Compound	Space group	Case	Theory	R at 589 nm [%]	n at 589 nm	Im(ñ) at 589 nm	n at 193 nm	Im(ñ) at 193 nm	measured
PtCu3	Pmm2	-	LDA	63.77	2.360	3.842	1.232	1.681	-
CrSi2	No. 70	+1.12% shear strain between [010] and [100]	PBEsol	47.73	4.022	2.357	2.072	3.958	CrSi2 (P6222): refractive index = 2.458 (at 400 nm, polycrystalline film)
TiAgAl3	No. 156	-	r2SCAN	42.08	2.746	2.221	0.866	2.303	-
YRuIn5	No. 123	-	r2SCAN	53.62	3.634	3.141	1.085	2.454	-